fourfold vacancy beside Nb and Sr in HfO2 at Δμ(O) = −1.8 eV by VASP (HSE06 single points, Freysoldt) -> depth of the first electron 2.27 eV, optical depth of the first electron 3.44 eV, correlation energy U 0.563 eV